Computed values

| Compound | Case | Theory | Remark | NQCC C_Q for Ga-71 [MHz] | Asymmetry ηQ of the quadrupole coupling tensor |
|---|---|---|---|---|---|
| non-crystalline In–Ga–Zn oxide with [In]:[Ga]:[Zn] = 1:3:2 | Ga atom (bonded to 4 O; 2.47 Å from the defect) at an O vacancy holding two H (charge +2; as one H on metal and a hydroxyl; the missing O was bonded to 2 In, 1 Ga and 1 Zn; nearest metals Ga at 1.7 Å, In at 2.2 Å, Zn at 2.6 Å, In at 2.7 Å and Ga at 3.7 Å) | r2SCAN meta-GGA | such values missed their lab check; a learned potential made the glass | 37.1 | 0.71 |